First-principles data

Cl segregated at the Σ5 (210)[001] symmetric tilt grain boundary in fcc Ir, one solute per 0.83 nm² of boundary area
functional: r2SCAN
remark: only its sign was checked against measurements; the fracture surfaces are metastable
effect of solute on work of separation, per solute atom, Rice-Wang (positive = cohesion-enhancing, negative = embrittling), ground-state solute site on either fracture surface: -5.25 eV
work of separation with solute minus that without, per area (solute at the most stable site of either fracture surface): -1.02 J/m^2